{"formula": "trigonal LuCuZnAs2", "sg": "P3m1", "xc": "PBEsol", "density of states within about 0.4 eV of the Fermi level [states/eV per atom]": 0.110}
{"formula": "cubic Ti3Mo5", "sg": "Im-3m", "xc": "SCAN+rVV10", "density of states within about 0.4 eV of the Fermi level [states/eV per atom]": 1.164}
{"formula": "Mg4AuCu", "sg": "I422", "case": "neutral Au vacancy, 48-atom cell", "xc": "SOGGA", "density of states within about 0.4 eV of the Fermi level [states/eV per atom]": 0.374}
{"formula": "hexagonal CaIn3", "sg": "P63/mmc", "case": "scandium substituting for calcium (Sc_Ca), substituted fraction x = 1/6", "xc": "OFR2", "density of states within about 0.4 eV of the Fermi level [states/eV per atom]": 0.496}